LaNi9Ge2 (space group I41/amd) was studied in r²SCAN, where its shear modulus of elasticity equals 71 GPa and its Young modulus equals 186 GPa.